L21 AlAu<sub>2</sub>Mn
functional: DFT (r2SCAN)
maximum on-site magnetic moment: 4.10 μB
magnetisation μ<sub>0M</sub>: 0.75 T
absolute spin polarisation at the Fermi level: 31 %
magnetic energy difference ΔE = E<sub>other</sub> − E<sub>FM</sub> (lowest-energy other order): 5 meV per magnetic atom
observed: saturation magnetisation 0.406 T (0 K)

ZnIrF7 in P-1
functional: DFT (r2SCAN)
remark: the magnetic order is undecided
maximum on-site magnetic moment: 0.85 μB
magnetisation μ<sub>0M</sub>: 0.00 T
magnetic energy difference ΔE = E<sub>other</sub> − E<sub>FM</sub> (lowest-energy other order): -1 meV per magnetic atom